Cu3SbI6 in P31m / r²SCAN+rVV10 / density ρ 5.48 g/cc / formation energy with respect to competing phases 30 meV/atom / crystal binding energy relative to isolated atoms 2.62 eV/atom